Ag4Cl2IBr (C2, No. 5) by HSE06 => calculated bandgap energy 2.58 eV
CaMgPH (R-3m, No. 166), biaxially strained by -1% in the (0001) plane by HSE06 => calculated bandgap energy 2.05 eV
C2N4O4Se3 (C2/c), on the lattice of C2N4O4S3 by HSE06+D3(BJ) => calculated bandgap energy 1.73 eV
C8H18N4O6 (P2_1/c, No. 14), under an applied pressure of 1 GPa by HSE06+D3(BJ) => calculated bandgap energy 5.17 eV
Ti3NbC2N2 (R3m, No. 160), under uniaxial strain of -1.5% in the [11-20] direction by HSE06 => calculated bandgap energy 0.00 eV
Ga4Al2P3As3 (Pm), +3.6% uniaxial strain along [100], other dimensions held by PBEsol => calculated bandgap energy 0.89 eV
SrAu2GaAl (I-4m2, No. 119), same cell size and shape as SrPt2GaAl by r2SCAN => calculated bandgap energy 0.00 eV
Y3CoAlS7 (P63) by HSE06 (remark: doubtful: the run may have ended in a false, metastable or unconverged electronic or spin state) => calculated bandgap energy 0.00 eV
PdO2F (C222_1, No. 20) by HSE03+SOC => calculated bandgap energy 0.00 eV
HfTaSe4 (P-3m1, No. 164), biaxially strained by +1% in the (0001) plane by HSE06+D3(BJ) => calculated bandgap energy 0.00 eV
CaSn2S3 (P-3m1) by PBEsol+D3(BJ) => calculated bandgap energy 0.22 eV
Cr3Pt12Al (P4/mmm, No. 123) by HSE06 => calculated bandgap energy 0.00 eV
La2CuO4 (I4/mmm, No. 139), same cell size and shape as Gd2CuO4 by LDA+U => calculated bandgap energy 0.00 eV
Cd3Hg3S4Te2 (P3m1, No. 156) by B3PW91 => calculated bandgap energy 0.22 eV
PdSn4 (Ccce, No. 68), (001) plane strained biaxially by +3%, remaining dimensions unchanged by LDA => calculated bandgap energy 0.00 eV
MnCoNbSi2 (I-4m2, No. 119), same cell size and shape as MnCoZrSi2 by LDA => calculated bandgap energy 0.00 eV
Cs2CoSeSF (Cm, No. 8), under uniaxial strain of +2% in the [11-20] direction by WC => calculated bandgap energy 0.71 eV
GeSn3TeSe3 (Amm2, No. 38) by M06-SX => calculated bandgap energy 0.00 eV
Cd3HgS4 (Amm2, No. 38), biaxially strained by -1.5% in the (010) plane by HSE06 => calculated bandgap energy 1.77 eV
zinc-blende ZnPo by r2SCAN (remark: doubtful: the gap is so narrow that the bands may be crossed or inverted) => calculated bandgap energy 0.14 eV
Al4Zr2C5 (R-3m, No. 166), under uniaxial strain of +1.5% in the [1-100] direction by MGGAC => calculated bandgap energy 0.00 eV
MoWCo4Ni2 (Cmmm, No. 65), (010) plane strained biaxially by +2.4%, remaining dimensions unchanged by HSE06 => calculated bandgap energy 0.00 eV
Ti2PtNiSi2 (R3m, No. 160) by SCAN+rVV10 => calculated bandgap energy 1.06 eV
AlGa3S4Br4 (Cm, No. 8), same cell size and shape as AlGa3S4I4 by LDA => calculated bandgap energy 2.13 eV
FeMnCo2Pt8 (P-31m, No. 162), same cell size and shape as FeMnCo2Ni8 by HSE06 => calculated bandgap energy 0.00 eV
BaLaTe2F (P4/nmm, No. 129) by HSE06 => calculated bandgap energy 0.45 eV
V2Fe3Al (P4/mmm, No. 123) by PBEsol => calculated bandgap energy 0.00 eV
Y5Se7 (C2/m, No. 12) by r2SCAN => calculated bandgap energy 0.00 eV
BaTi2AlO6 (Cm), -2% uniaxial strain along [001] by HSE06 => calculated bandgap energy 1.66 eV
LaCu3O4 (Pm-3n, No. 223), under an applied pressure of 12 GPa by r2SCAN+D3(BJ)-ATM => calculated bandgap energy 0.00 eV
K2PbMnV2O8 (P-3m1, No. 164) by HSE06 => calculated bandgap energy 3.99 eV
In4Al2NAs5 (P3m1, No. 156), under an applied pressure of 1.5 GPa by PBEsol => calculated bandgap energy 0.00 eV